Calculations on Bi1 F1 S1 (space group No. 186) with rev-vdW-DF2 yield a G$_{Hill}$ of 16.80 GPa, a Young's modulus E in the Hill approximation of 45.60 GPa, an energy relative to the Pnma phase of 50.11 meV/atom, a Hill-averaged Poisson ratio of 0.357 and a speed of sound (longitudinal, polycrystalline) of 3.377 km/s.
With PET-OMAD-S (machine-learned potential), we obtain for intermetallic YTiNbIr$_{2}$ (space group No. 119) a G$_{Hill}$ of 44.70 GPa, a Young's modulus E in the Hill approximation of 122.6 GPa, a C$_{11}$ of 212.9 GPa, a C$_{12}$ of 137.2 GPa, a C$_{13}$ of 119.6 GPa and a C$_{33}$ of 250.1 GPa.
With PET-OMAD-S (machine-learned potential), we obtain for the indium gallium scandium arsenide In$_{4}$GaScAs$_{6}$ (space group No. 25) a G$_{Hill}$ of 19.59 GPa, a Young's modulus E in the Hill approximation of 52.57 GPa, a Hill-averaged Poisson ratio of 0.342, a speed of sound (longitudinal, polycrystalline) of 3.959 km/s, a v$_{t}$ (polycrystal) of 1.940 km/s and a Debye characteristic temperature from elastic data of 215.7 K.
With EAM (force field), we obtain for PtNiCu2Al6 (space group P3m1) a G$_{Hill}$ of 8.01 GPa, a Young's modulus E in the Hill approximation of 23.30 GPa, a C$_{11}$ of 100.6 GPa, a C$_{12}$ of 98.20 GPa, a C$_{13}$ of 60.30 GPa and a C$_{33}$ of 128.0 GPa.
Calculations on the sodium rhodium oxide Na$_{3}$RhO$_{4}$ (space group No. 139) with MACE-MPA-0 (machine-learned potential) yield a G$_{Hill}$ of 20.14 GPa, a Young's modulus E in the Hill approximation of 53.91 GPa, a C$_{11}$ of 147.0 GPa, a C$_{12}$ of 62.66 GPa, a C$_{13}$ of 17.30 GPa and a C$_{33}$ of 67.58 GPa.
Calculations on Sc5Ni (space group C2/m) with PET-OMat-S (machine-learned potential) yield a G$_{Hill}$ of 28.53 GPa, a Young's modulus E in the Hill approximation of 73.18 GPa, a Hill-averaged Poisson ratio of 0.282, a speed of sound (longitudinal, polycrystalline) of 5.106 km/s, a v$_{t}$ (polycrystal) of 2.812 km/s and a Debye characteristic temperature from elastic data of 334.3 K.
With SevenNet-0 (machine-learned potential), we obtain for Ge1 Hf2 O8 Si1 (space group No. 82) a G$_{Hill}$ of 91.15 GPa, a Young's modulus E in the Hill approximation of 241.1 GPa, a C$_{11}$ of 398.6 GPa, a C$_{12}$ of 182.0 GPa, a C$_{13}$ of 142.5 GPa and a C$_{33}$ of 325.2 GPa.
Calculations on Mn5Co6Ge (space group Immm) with PET-OMat-S (machine-learned potential) yield a G$_{Hill}$ of 93.32 GPa, a Young's modulus E in the Hill approximation of 245.1 GPa, a Hill-averaged Poisson ratio of 0.313, a speed of sound (longitudinal, polycrystalline) of 6.390 km/s, a v$_{t}$ (polycrystal) of 3.333 km/s and a Debye characteristic temperature from elastic data of 491.2 K.